Simulation summary

With HISS+SOC, we obtain for AuInNi (space group Imma) (uniaxial [010] strain of +1%) an electronic density of states near the Fermi level (within about 0.2 eV) of 0.342 states/eV per atom, an E_strain of 0.360 meV/atom and a tension-positive uniaxial stress of 0.749 GPa.
Calculations on NScZr (space group P6̄m2) (ε_biax = +1.5% in the (112̄0) plane) with GGA-PBEsol yield an electronic density of states near the Fermi level (within about 0.2 eV) of 0.378 states/eV per atom, an E_strain of 5.773 meV/atom and a direction-averaged in-plane stress σip (positive for tension) of 3.917 GPa.
With rMGGAC, we obtain for Cu₃Pt (space group Pm3̄m) (uniaxial [110] strain of +2%) (remark: doubtful: the run may have ended in a false, metastable or unconverged electronic or spin state) an electronic density of states near the Fermi level (within about 0.2 eV) of 0.430 states/eV per atom and a mean Fermi velocity ⟨vF⟩ of 6.123 10⁵ m/s.
Calculations on PtCd5 (space group P-6m2) with DFT-LDA yield an electronic density of states near the Fermi level (within about 0.2 eV) of 0.308 states/eV per atom.
Calculations on Ni2As (space group Immm) with DFT-LDA yield an electronic density of states near the Fermi level (within about 0.2 eV) of 0.487 states/eV per atom and a mean Fermi velocity ⟨vF⟩ of 5.301 10⁵ m/s.
Calculations on ordered Al₀.₅In₀.₅Pt (space group Pmm2) with BLYP yield an electronic density of states near the Fermi level (within about 0.2 eV) of 0.357 states/eV per atom and a mean Fermi velocity ⟨vF⟩ of 7.693 10⁵ m/s.
With HSE, we obtain for CuAl2-type CuIn₂ an electronic density of states near the Fermi level (within about 0.2 eV) of 0.277 states/eV per atom.
Calculations on InMgSc₂ (space group Fm3̄m) with HSE03 yield an electronic density of states near the Fermi level (within about 0.2 eV) of 0.627 states/eV per atom and a mean Fermi velocity ⟨vF⟩ of 3.524 10⁵ m/s.
With SOGGA, we obtain for CrMgO₂ (space group P4/mmm) (remark: not the ground state) an electronic density of states near the Fermi level (within about 0.2 eV) of 0.290 states/eV per atom, a mean Fermi velocity ⟨vF⟩ of 4.651 10⁵ m/s, a degree of spin polarisation around EF of 45.06 % and a largest local magnetic moment (spin contribution) of 3.346 μ_B.
Calculations on RuV₇ (space group Im3̄m) with HSE yield an electronic density of states near the Fermi level (within about 0.2 eV) of 1.131 states/eV per atom.
With r²SCAN, we obtain for Hf₂NZn (space group R3̄m) (ε_biax = +1.2% in the (0001) plane) an electronic density of states near the Fermi level (within about 0.2 eV) of 0.344 states/eV per atom, an E_strain of 4.014 meV/atom and a direction-averaged in-plane stress σip (positive for tension) of 3.454 GPa.
With GGA-PBEsol, we obtain for PdTiZr (space group P4/mmm) an electronic density of states near the Fermi level (within about 0.2 eV) of 0.746 states/eV per atom, a shear modulus (VRH average) of 48.89 GPa, a Hill Young's modulus EH of 131.7 GPa, a second-order elastic constant C11 of 209.4 GPa, a second-order elastic constant C12 of 95.98 GPa and a second-order elastic constant C13 of 129.7 GPa.
Calculations on CuGaMgY (space group F4̄3m) with HSE yield an electronic density of states near the Fermi level (within about 0.2 eV) of 0.293 states/eV per atom and a mean Fermi velocity ⟨vF⟩ of 8.598 10⁵ m/s.
Calculations on HfWS2Te2 (space group P3m1) with optPBE-vdW yield an electronic density of states near the Fermi level (within about 0.2 eV) of 0.283 states/eV per atom.
Calculations on ZrTiGe2 (space group P2/m) with r2SCAN+SOC yield an electronic density of states near the Fermi level (within about 0.2 eV) of 0.379 states/eV per atom and a mean Fermi velocity ⟨vF⟩ of 3.880 10⁵ m/s.
With MS2, we obtain for CCoV₂ (space group R3m) an electronic density of states near the Fermi level (within about 0.2 eV) of 0.837 states/eV per atom, a mean Fermi velocity ⟨vF⟩ of 1.728 10⁵ m/s, a degree of spin polarisation around EF of -27.13 % and a largest local magnetic moment (spin contribution) of 1.450 μ_B.